First-principles data

cubic RuAgP (space group #216)
functional: DFT-r2SCAN
bulk modulus: 173 GPa

rhombohedral Fe3IrSi4 (space group #146)
functional: PET-OMat-S (machine-learned potential)
bulk modulus: 201 GPa

VNiGe (space group P-6m2)
functional: SevenNet-l3i5 (machine-learned potential)
bulk modulus: 214 GPa

BaPb3S4 (space group P4/mmm)
functional: AM05
remark: doubtful: the cell is unstable against strain in DFT
bulk modulus: 55 GPa

tetragonal Fe9Co2Ni (space group #123)
functional: DFT-HSE06
bulk modulus: 161 GPa

monoclinic Ba3Ag2Sb4 (space group #12)
functional: PET-MAD-S 1.6 (machine-learned potential)
bulk modulus: 39 GPa

orthorhombic Mg3PbH2 (space group #63)
functional: DFT-PBEsol
bulk modulus: 47 GPa

trigonal ordered MnSe0.5Te0.5 (space group #156)
functional: DFT (LDA)
remark: not the ground state
bulk modulus: 47 GPa